compound & system & method & remark & TS bond length of the reacting C–H pair [angstrom] \\
\hline
bare (0001) face of ruthenium & reaction Ru(EtCp)2 → C14H17Ru* + H* (by C-H scission; Ru(EtCp)2 = bis(ethylcyclopentadienyl)ruthenium) at a full inhibitor layer of (dimethylamino)dimethyl(3,3,3-trifluoropropyl)silane (bound by SiMe2(C2H4CF3)(NMe2) → SiC7H15NF3* + ½ H2; 1.9 per nm²), 1.57 nm² supercell & r2SCAN+rVV10 & an unconfirmed saddle; may include the layer's own decomposition; other bonds change too; the inhibitors move aside, over an unknown barrier & 1.53 \\